DFT results

PET-OMat-S (machine-learned potential) run on MnIrPtAu (Pmmm, orthorhombic) (remark: not the ground state) finished: bulk elastic modulus = 179 GPa
PET-OMat-S (machine-learned potential) run on CaAsH (P21/m) finished: bulk elastic modulus = 39 GPa